As2Te3(001) (C2/m) covered by SrNb6O16(010) (Amm2) / r2SCAN+rVV10 / work of separation (WoS) 0.616 J m-2 / minimum interfacial distance 1.78 angstrom / interfacial dipole 0.497 eV
film of BiF3(010) (Pnma) on K2PdCl6(100) (Fm-3m) / r2SCAN+rVV10 with HSE06 band edges / VBO (BiF3 relative to K2PdCl6) -2.25 eV
I41/amd BaCu2O2(001) on C2/c Ba2ZnO3(001), fit 2 / r2SCAN+rVV10 with HSE06 band edges / VBO (BaCu2O2 relative to Ba2ZnO3) 1.36 eV / CBO (BaCu2O2 relative to Ba2ZnO3) -0.528 eV
film of RbHoO2(10-14) (R-3m) on SrIn2O4(101) (Pnma), coincidence cell 2 / r2SCAN+rVV10 with HSE06 band edges (remark: 4f levels left out) / VBO (RbHoO2 relative to SrIn2O4) 0.285 eV / CBO (RbHoO2 relative to SrIn2O4) 1.86 eV
Pm-3m Ca3SnO(110) on I-42d CuAlTe2(110) / r2SCAN+rVV10 / work of separation (WoS) 1.03 J m-2 / minimum interfacial distance 2.75 angstrom / interfacial dipole -2.05 eV
2D heterostructure PbO/WS2 / HSE06 with r2SCAN's spin-orbit shift / calculated band gap of WS2 2.04 eV / calculated band gap of PbO 3.56 eV
TiO2(100) (P42/mnm) covered by GaBO3(10-14) (R-3c) / r2SCAN+rVV10 / work of separation (WoS) 0.866 J m-2 / minimum interfacial distance 1.83 angstrom / interfacial dipole 0.178 eV
TiSi2(111) (Fddd) covered by CrB(010) (Cmcm) / r2SCAN+rVV10 / work of separation (WoS) 3.96 J m-2 / minimum interfacial distance 2.04 angstrom / work function of CrB minus that of TiSi2 -0.312 eV
film of CaTa4O11(10-12) (P6322) on MoS2(0001) (P63/mmc) / r2SCAN+rVV10 with HSE06 band edges / VBO (CaTa4O11 relative to MoS2) -1.49 eV / CBO (CaTa4O11 relative to MoS2) 2.01 eV
K3P(10-10) (P63/mmc) covered by Ag(111) (Fm-3m), coincidence cell 2 / r2SCAN+rVV10 (remark: this method failed a lab check: work of separation) / work of separation (WoS) 0.569 J m-2
P-4m2 AlGaAs2(100) [zincblende (110)] on Pm-3m Ca3SnO(110) / r2SCAN+rVV10 / work of separation (WoS) 0.939 J m-2 / minimum interfacial distance 2.70 angstrom / interfacial dipole 2.04 eV
monolayer ZrS3 on Pd(111) / r2SCAN+rVV10 with HSE06 band edges (remark: the sheet didn't stay whole; this method failed a lab check: a barrier's change between two contacts, against spectra) / n-type Schottky barrier 0.549 eV / p-type Schottky barrier 1.48 eV
NbN(10-10) (P-6m2) covered by In(101) (I4/mmm), coincidence cell 2 / r2SCAN+rVV10 / work of separation (WoS) 1.28 J m-2 / minimum interfacial distance 2.32 angstrom / work function of In minus that of NbN -1.59 eV
LaNbO4(22-1) (C2/c) covered by Pr2O3(0001) (P-3m1) / r2SCAN+rVV10 / work of separation (WoS) 1.81 J m-2 / minimum interfacial distance 2.14 angstrom / interfacial dipole -0.641 eV
Dy2O3(110) (Ia-3) covered by BeSe(110) (F-43m) / r2SCAN+rVV10 / work of separation (WoS) 1.95 J m-2 / minimum interfacial distance 1.53 angstrom / interfacial dipole 2.93 eV
Fd-3m Ca2Nb2O7(110) on R-3c LaAlO3(11-20) / r2SCAN+rVV10 / work of separation (WoS) 0.846 J m-2 / minimum interfacial distance 1.89 angstrom / interfacial dipole -0.598 eV